Ni2WO5 (P-1); r2SCAN+rVV10; magnetization M: 0.00 μ_B/atom
ZnGaSe2 (Cmc2_1, #36); r2SCAN+rVV10; magnetization M: 0.00 μ_B/atom
KSmAg6Sc3NbO12 (P312); r2SCAN meta-GGA (remark: 4f moments left out); magnetization M: 0.00 μ_B/atom
B2SeS2 (I-42d, #122); r2SCAN+rVV10; magnetization M: 0.00 μ_B/atom
Al4GeC2 (C2/m, #12); r2SCAN meta-GGA; magnetization M: 0.00 μ_B/atom
CsCl-type CaPd; r2SCAN meta-GGA; magnetization M: 0.00 μ_B/atom
La2PtAs2 (P6_3/mmc, #194); r2SCAN meta-GGA; magnetization M: 0.00 μ_B/atom
Li2BeGeO4 (I-4); r2SCAN meta-GGA; magnetization M: 0.00 μ_B/atom
Y2TaS5 (P-1, #2); r2SCAN+rVV10; magnetization M: 0.00 μ_B/atom
NaAu3Al4 (P4/mmm, #123); r2SCAN meta-GGA; magnetization M: 0.00 μ_B/atom
Sr4Ti3VN8 (P4mm, #99); r2SCAN meta-GGA; magnetization M: 0.00 μ_B/atom
Zr2Te5 (Cmcm, #63); r2SCAN+rVV10; magnetization M: 0.00 μ_B/atom
AlSi (P2_1/m, #11); r2SCAN meta-GGA; magnetization M: 0.00 μ_B/atom
chalcopyrite copper thiogallate (I-42d, #122); r2SCAN meta-GGA; magnetization M: 0.00 μ_B/atom
calcium carbonate (P-1, #2); r2SCAN meta-GGA; magnetization M: 0.00 μ_B/atom
scandium(III) fluoride (P-3m1, #164); r2SCAN meta-GGA; magnetization M: 0.00 μ_B/atom
Sc3NbN4 (I4/mmm, #139); r2SCAN meta-GGA; magnetization M: 0.00 μ_B/atom
Sc2V6Ru16ZnGe3Sb4 (R-3m, #166); r2SCAN meta-GGA; magnetization M: 0.00 μ_B/atom
Ni4Pd (I4/m, #87); r2SCAN+rVV10; magnetization M: 0.68 μ_B/atom
Al2Ge2O7 (C2/c, #15); r2SCAN meta-GGA; magnetization M: 0.00 μ_B/atom
NiPd2O3 (P4_2/mmc, #131); r2SCAN+U; magnetization M: 0.00 μ_B/atom
FeRuIr (P3m1, #156); r2SCAN meta-GGA; magnetization M: 0.00 μ_B/atom
AcNiO3 (Pm-3m, #221); r2SCAN meta-GGA; magnetization M: 0.20 μ_B/atom
Ni3Pd4Ag (P4/mmm, #123); r2SCAN meta-GGA (remark: the magnetic order is undecided); magnetization M: 0.48 μ_B/atom